AgZnIn (P3m1)
functional: r²SCAN
V/N: 19 Å³/atom

MoPt15N32 (R-3)
functional: r²SCAN+D3(BJ)
remark: doubtful: the moment doesn't fit the electron count, so bands are partly filled on this k-mesh
maximum local spin moment: 1.610 μ_B

SnF3 (Fm-3m)
functional: r²SCAN
electron band mass: 0.50 mₑ

Ca2Pd3NiAs4 (P-4m2), neutral Ni interstitial, 30-atom cell
functional: HSEsol
N(E) within ~0.4 eV of EF: 0.355 states/eV per atom

CaZn2TeO6 (R3)
functional: HSE06
enthalpy of formation: -1.7 eV atom⁻¹

TiMoSi (Pnma)
functional: HSE06
N(E) within ~0.4 eV of EF: 0.354 states/eV per atom

Pt2Ag3 (I4/mmm), (101) surface plane, 11.0 Å film
functional: HSE12
N(E) within ~0.2 eV of EF: 0.239 states/eV per atom

Hf3ZrTi4Pd4 (I4mm)
functional: r²SCAN
N(E) within ~0.4 eV of EF: 0.691 states/eV per atom
alloy formation enthalpy from the P4/mmm parent compounds ZrTiPd and HfTiPd: 0.299 meV atom⁻¹

Ti3PdPt2In3 (P-6)
functional: r²SCAN
remark: doubtful: the cell and its end members may not have kept one structure
alloy formation enthalpy from the P-62m parent compounds TiPdIn and TiPtIn: 4.235 meV atom⁻¹

K4AuBr2Cl (P2/m)
functional: PET-OMAD-S (machine-learned potential)
bulk modulus B0: 13 GPa

Sr2ZrSnO6 (P2_1/c), (010) surface plane, 8.7 Å film
functional: PBEsol
E_vac − E_CBM: 3.4 eV

Cs2AlH3F2 (Amm2)
functional: SevenNet-l3i5 (machine-learned potential)
enthalpy of formation: -1.4 eV atom⁻¹